formula & space group & case & theory & average outward displacement of the defect's nearest neighbors [Å] & largest host-atom relaxation distance [Å] \\
\hline
Al3 In1 & I4/mmm, no. 139 & Va_Al× (site 1 of 2), 36-atom supercell & DFT (PBEsol) & -0.028 & 0.223 \\
Hf1 N4 Ti3 & P4/mmm, no. 123 & Va_Ti× (site 1 of 2), 32-atom supercell & DFT (PBEsol) & 0.072 & 0.119 \\
Si2CO6 & C2 & neutral Si-on-C antisite, 36-atom cell & DFT (PBE) & 0.214 & 0.223 \\
Al2 Ga1 In3 Sb6 & Cm, no. 8 & Va_Sb× (site 6 of 6), 36-atom supercell & DFT (PBEsol) & -0.697 & 2.862 \\
Al1 Ga2 O6 Sc1 & Cm, no. 8 & Va_Ga× (site 2 of 2), 30-atom supercell & DFT (PBE) & 0.153 & 0.321 \\
Sn5Si7 & P3m1 & neutral Sn vacancy (site 5 of 5), 36-atom cell & DFT (PBE) & -0.480 & 0.635 \\
As1 Na2 P1 Re2 & P4mm, no. 99 & Re_Na× (next to 4 As, 4 Na, 1 P and 4 Re), (001)-oriented, in-plane biaxial strain of +3%, supercell size 24 atoms & DFT (PBE) & -0.045 & 0.453 \\
ScN & Fm-3m & neutral Sc vacancy, 32-atom cell & DFT-LDA & 0.123 & 0.123 \\
Al2 As2 Ga1 N1 & Imm2, no. 44 & Al_Ga×, 30-atom supercell & DFT (PBE) & -0.113 & 0.128 \\
Ga1 O6 Sc3 & R-3, no. 148 & Sc_Ga×, 40-atom supercell & r2SCAN meta-GGA & 0.072 & 0.083 \\
Al8 Cu2 Pt1 Ru1 & C222, no. 21 & Pt_Cu× (next to 8 Al and 2 Ru), 36-atom supercell & DFT (PBEsol) & 0.024 & 0.111 \\
Al3 As2 P1 & I-4m2, no. 119 & P_Al× (next to 4 As), 30-atom supercell & r2SCAN meta-GGA & 0.069 & 0.069 \\
Al5 Co4 Ti3 & Pm, no. 6 & Al_Ti× (site 2 of 3), 24-atom supercell & DFT (PBEsol) & 0.003 & 0.120 \\
D023 zirconium trialuminide & I4/mmm, no. 139 & Va_Zr×, 40-atom supercell & r2SCAN meta-GGA & -0.062 & 0.138 \\
N5 Ta4 & I4/m, no. 87 & Va_Ta×, 36-atom supercell & r2SCAN meta-GGA & 0.051 & 0.233 \\
Ba1 O6 Pb1 Sn2 & Amm2, no. 38 & Va_O× (2-fold site), 30-atom supercell & DFT (PBEsol) & -0.108 & 0.447 \\
SnZrGe2Si2N8 & Pm & neutral Zr-on-Si antisite (site 2 of 2), 28-atom cell & DFT (PBE) & 0.228 & 0.418 \\
Ge1 Si1 Sn2 & R3m, no. 160 & Sn_Si×, 28-atom supercell & DFT (PBE) & 0.169 & 0.173 \\
Al2 As1 In2 Sb3 & Pm, no. 6 & Al_In× (site 4 of 4), 32-atom supercell & r2SCAN meta-GGA & -0.118 & 0.119 \\
Bi3 Sb1 Te6 & P1, no. 1 & Va_Bi× (site 3 of 3), 30-atom supercell & r²SCAN+D3(BJ) & 0.001 & 0.650 \\
Ga2Al3Sb4As & Cm & neutral Sb vacancy (site 2 of 4), 30-atom cell & DFT (PBE) & -0.352 & 0.380 \\
C2 Cr1 Ti1 & R-3m, no. 166 & Va_Ti×, 28-atom supercell & r2SCAN meta-GGA & -0.016 & 0.225 \\
O4 Sn3 Zn1 & Pmm2, no. 25 & Va_Sn× (site 1 of 2), 32-atom supercell & PBE+D3(BJ) & 0.189 & 0.795 \\
S8 Sn1 Ti1 Zr2 & C2/m, no. 12 & Va_S× (next to 1 Sn and 2 Zr), 24-atom supercell & DFT (PBE) & 0.108 & 0.453 \\
Bi1 Ga2 O6 Y1 & R3, no. 146 & Va_Ga× (site 1 of 2), 30-atom supercell & DFT (PBE) & 0.242 & 0.406 \\
C1 Hf2 N4 Ti3 & R3m, no. 160 & N_C×, 40-atom supercell & DFT (PBEsol) & 0.008 & 0.020 \\
Al3 Ru2 & I4/mmm, no. 139 & Va_Al× (next to 9 Al and 5 Ru), 25-atom supercell & r2SCAN meta-GGA & -0.031 & 0.203 \\
Mo1 Se2 Te2 W1 & P3m1, no. 156 & Mo_Te× (next to 3 W), 24-atom supercell & rev-vdW-DF2 & -0.145 & 0.164 \\
Si4Ge3Sn & P3m1 & neutral Si vacancy (next to 1 Ge and 3 Si), 32-atom cell & r2SCAN meta-GGA & -0.567 & 2.233 \\
Ge2Si5C & Pmm2 & neutral C vacancy, 32-atom cell & DFT (PBEsol) & -0.072 & 0.224 \\
Bi1 Sb3 Se2 Te4 & Cm, no. 8 & Va_Te× (site 4 of 4), 30-atom supercell & PBE+D3(BJ) & -0.156 & 0.240 \\
Ru3 Sb1 & Pm-3m, no. 221 & Va_Ru×, 32-atom supercell & r2SCAN meta-GGA & -0.005 & 0.022 \\